DFT results

A neutral missing antimony atom (V_Sb) in a sheet of In1 Sb1 Se3 (35 atoms/cell) was studied in DFT-LDA, where its theoretical largest Eg near the Fermi energy equals 0.915 eV and its theoretical E_gap (HOMO-LUMO) equals 0.000 eV.
Within WC, the (110) surface of ScHfAg in Pnma (8.5 Å film) is found to have a DOS within ~0.2 eV of EF of 1.009 states/eV per atom.
Co2 Ge1 N1 Sr1(100) surface in No. 63 (3.9 Å thick) was studied in r2SCAN meta-GGA, where its DOS within ~0.2 eV of EF equals 0.766 states/eV per atom.
Within r2SCAN+rVV10, substitutional iron on the nickel site (Fe_Ni) in Cu3 Ni1 Pt1 in No. 5 (site fraction 1/7) is found to have a DOS within ~0.4 eV of EF of 0.708 states/eV per atom, a near-EF spin polarization of -30.17 %, a total spin moment per cell of 5.672 μB and a maximum local spin moment of 3.350 μB.
BaCaCoN2 in C2/m was studied in DFT-LDA, where its DOS within ~0.4 eV of EF equals 0.632 states/eV per atom, its near-EF spin polarization equals -27.50 % and its maximum local spin moment equals 0.651 μB.
A neutral copper antisite on the ruthenium site (Cu_Ru) in Al4 Cu3 Ru1 in No. 123 (32 atoms/cell) was studied in DFT (PBEsol), where its DOS within ~0.4 eV of EF equals 0.292 states/eV per atom.
Within DFT (PBEsol), substitutional cadmium on the titanium site (Cd_Ti) in L12 TiPt₃ in No. 221 (site fraction 1/8) (remark: doubtful) is found to have a DOS within ~0.4 eV of EF of 0.439 states/eV per atom.
Within DFT-LDA, Al substituting for Si in GeSiC3 in R-3m (1 in 8) (remark: doubtful: it includes the strain energy of another functional's geometry) is found to have a substitution energy of 0.76 eV.
A (110) film of Pd8ZnIn2 (about 12 Å thick (on the ordered crystal's own axes), with Hg for the outermost In) was studied in HSE06 hybrid DFT, where its theoretical Eg equals 0.00 eV.
C1 N5 Nb2 Ti4(100) surface in No. 12 (9.1 Å thick) was studied in r2SCAN meta-GGA, where its work function equals 3.08 eV.
Co1 Ge1 Pt1 in No. 156 was studied in PBEsol+DMFT, where its largest long-lived d-shell local moment in the paramagnetic state equals 0.395 μB, its maximum equal-time d-shell moment equals 1.460 μB and its quasi-particle mass in units of the bare band mass equals 1.533.
Ca1 Co1 O5 Te1(010) surface in No. 15 (9.2 Å thick) was studied in r2SCAN meta-GGA, where its maximum local spin moment equals 2.518 μB.